{"formula": "GaAlS3", "sg": "C2/m", "case": "(001) surface, 20.6 Å film", "xc": "HSE06@PBE", "calculated smallest direct gap [eV]": 2.470}
{"formula": "SiO2 (silicon(IV) oxide)", "sg": "I-4, no. 82", "case": "neutral V_O (site 1 of 2), supercell size: 36 atoms, chemical potential limit: O-rich", "xc": "DFT (PBEsol)", "defect formation energy [eV]": 5.3}
{"formula": "Pt2Ge3(100) slab", "sg": "Pnma, no. 62", "case": "thickness t = 8.2 Å", "xc": "r2SCAN meta-GGA", "remark": "doubtful: it includes the strain energy of another functional's geometry", "surface energy [J/m2]": 1.8}
{"formula": "SnSi2Ge3", "sg": "P3m1, no. 156", "case": "neutral O_i, 24-atom simulation cell", "xc": "r2SCAN meta-GGA", "density of states within about 0.4 eV of the Fermi level [states/eV per atom]": 0.048}